crystal, functional, shortest adsorbate-to-substrate C–Rh bond distance [angstrom], shortest adsorbate-to-substrate O–Rh bond distance [angstrom], "r_max(C–C), adsorbate-internal bonds [angstrom]", C–O bond distance in the adsorbate [angstrom]
CHCHCHCHCHCO on Rh(111), rev-vdW-DF2, 2.01, 2.11, 1.46, 1.28